First-principles data

HF₂⁻-induced splitting of Zr(OH)F₂-OZr(OH)₃ (ZrO₂ model cluster) at its Zr–O bond under aqueous conditions, plus 3 explicit H2O, etchant conc. 1 M, route beginning with attachment of the incoming group to the metal by ωB97M-V/SMD//B3LYP-D4 (remark: this method missed its lab check; the change with temperature is unreliable; the metal has fewer neighbors than in many solids, so may react far more easily than its film; the metal may hold too few waters; ωB97M-V's barriers on metals are below measured ones; forms with a further bridge, which can be much lower, were left out) -> Gibbs free energy of activation ΔG‡ at 80 °C for the greatest climb from the reactants or any previously reached minimum 46.1 kJ/mol, decadic logarithm of the Eyring–Polanyi rate per bond in s⁻¹ at 80 °C with etchant at 1 mol dm⁻³ 6.0
indium zinc oxide (amorphous, 1 In per 2 Zn), In atom (with a share of the trapped electrons; neighbours O at 2.15, 2.16, 2.21, 2.34 and 2.35 Å; nearest metal In at 2.86 Å; 2.86 Å from the defect) at interstitial H (charge -1; as a hydroxyl; nearest metals Zn at 2.2 Å, Zn at 2.2 Å, Zn at 2.6 Å, In at 2.7 Å and In at 2.9 Å) by LAK ΔSCF on r²SCAN geometries (remark: not checked against measurements; a learned potential made the glass; it may ionize in a larger cell; metals trap two of the electrons, and in HSE06 such forms are almost never as stable as charge +1; without the cell's charged background, about 0.2 eV higher per unit of positive charge) -> In 3d core-level binding energy shift relative to the In average in the defect-free film -0.46 eV
HfZrO4 [Pc], La on Hf's site next to Si on Hf's site, polar orthorhombic phase, Hf and Zr in alternate (001) planes, charge 0, spin 1/2, about C1 symmetry, nucleus: Zr with 7 O at 2.05 to 2.26 Å, 2.26 Å from the atom with the most spin by DFT-HSE06 (remark: a lower, rearranged state exists; the isotropic part is numerically unsure by about 3 MHz; the isotropic part lacks core polarization) -> ⁹¹Zr principal hyperfine coupling constant of smallest magnitude 10.9 MHz, intermediate-magnitude principal value of the ⁹¹Zr hyperfine tensor 11.6 MHz, ⁹¹Zr principal hyperfine coupling constant of largest magnitude 12.6 MHz
indium gallium oxide (amorphous, 1 In per 2 Ga), O atom (bonded to 3 Ga; 3.76 Å from the defect) at interstitial H (charge -1; as a hydroxyl; nearest metals In at 2.5 Å, In at 2.5 Å, Ga at 2.5 Å, Ga at 2.6 Å and In at 2.6 Å) by DFT-r2SCAN (remark: not checked against measurements; a learned potential made the glass; metals trap two of the electrons, and in HSE06 such forms are almost never as stable as charge +1; without the cell's charged background, about 0.2 eV higher per unit of positive charge; with the core hole its sign may differ) -> ΔEB(O 1s, initial state) with respect to the pristine-film O average -0.26 eV, defect-induced initial-state shift in the O 1s binding energy of the same atom -0.07 eV